ZrSi2O6 (space group C222), +4.5% biaxial strain in the (001) plane by GGA-PBE => CBM effective mass 0.76 m0
ordered Hf0.25Ti0.75O2 (space group Cm), -1.2% biaxial strain parallel to (010) by GGA-PBEsol (remark: doubtful) => CBM effective mass 2.69 m0
ordered PbS0.25Se0.5Te0.25 (space group R3m), -1% biaxial strain parallel to (0001) by LDA (remark: doubtful: the gap is so narrow that the bands may be inverted) => CBM effective mass 0.12 m0
ordered CdSe0.25Te0.75 (space group P-4m2), cell parameters taken from Hg4SeTe3 by GGA-PBEsol => CBM effective mass 0.05 m0
Hg1 O4 S1 (space group F-43m) by LDA => CBM effective mass 0.47 m0
Al1 Ca2 O6 Ta1 (space group P4/mmm) by r²SCAN => CBM effective mass 0.42 m0
ordered In0.5Ga0.5BN2 (space group Pm) by LDA => CBM effective mass 0.28 m0
Al2 Ga3 In1 N6 (space group Cm), +0.5% biaxial strain parallel to (001) by GGA-PBE => CBM effective mass 0.18 m0
In1 N6 Sc4 Y1 (space group Cm), under uniaxial strain of -1.5% in the [010] direction by r²SCAN => CBM effective mass 0.33 m0
ordered LiTa0.5Nb0.5O3 (space group Pmm2) by GGA-PBE (remark: doubtful) => CBM effective mass 0.51 m0
AlNO4 (space group P3121), +4.5% shear strain between [0001] and [1-100] by GGA-PBEsol => CBM effective mass 0.56 m0
Ge1 N2 O1 Si1 (space group P21), +1.2% biaxial strain parallel to (001) by GGA-PBEsol => CBM effective mass 0.42 m0
Al2 Ga1 P3 (space group P3m1), cell parameters taken from InAl2P3 by PBE+D3(BJ) (remark: doubtful) => CBM effective mass 0.14 m0
Bi1 Ca2 O6 Ta1 (space group I4/m), external pressure of 2 GPa by LDA => CBM effective mass 0.69 m0
quartz-type GeO2 by r²SCAN => CBM effective mass 0.42 m0
ordered In0.125Ga0.875Te0.375Se0.625 (space group P3m1), +2.25% shear, axes [11-20] and [0001] by PBE+D3(BJ) (remark: doubtful: the gap is so narrow that the bands may be inverted) => CBM effective mass 0.07 m0
tetragonal BaTiO3, cell parameters taken from PbTiO3 by mBJ (remark: doubtful) => CBM effective mass 0.82 m0; vs experiment: unstrained BaTiO3 (P4mm): electron mass 6.5 m_e
baddeleyite-type HfO2, under uniaxial strain of +2.4% in the [010] direction, other dimensions fixed by r²SCAN => CBM effective mass 1.35 m0
Cs5 F6 Rb1 (space group P-3m1) by PBE+D3(BJ) => CBM effective mass 0.66 m0
Ga1 N6 Sc5 (space group Amm2), -1.5% biaxial strain in (001), no Poisson relaxation by r²SCAN => CBM effective mass 0.50 m0
ordered Cs0.5Li1.5S (space group P-3m1), -1% biaxial strain parallel to (0001) by r²SCAN => CBM effective mass 0.44 m0
ordered PbZr0.5Ti0.5O3 (space group P4/mmm) by WC (remark: doubtful) => CBM effective mass 0.78 m0
BiAlO3 (space group R3m), +0.5% biaxial strain in the (0001) plane by revPBE => CBM effective mass 0.31 m0
CaSrSn2O6 (space group Fm-3m) by GGA-PBEsol => CBM effective mass 0.21 m0
K6 S4 Zn1 (space group P63mc) by LDA => CBM effective mass 0.33 m0
AlGa3P4 (space group P-43m), +1.2% biaxial strain in the (001) plane by GGA-PBE (remark: doubtful) => CBM effective mass 0.19 m0
Ca1 I6 Pb2 (space group P3m1) by LDA => CBM effective mass 0.31 m0
In2BiSe4 (space group P4/nnc) by MS2 => CBM effective mass 0.32 m0
ordered Ge2.5Si0.5N4 (space group F-43m), under uniaxial strain of +1.5% in the [001] direction by GGA-PBE => CBM effective mass 0.39 m0
ordered AlP0.5As0.5 (space group R3m) by MS2 => CBM effective mass 0.33 m0
TiSiC2 (space group P3m1) by GGA-PBE (remark: doubtful) => CBM effective mass 0.31 m0
Ge1 I3 Tl1 (space group Cmcm) by r²SCAN (remark: doubtful) => CBM effective mass 0.32 m0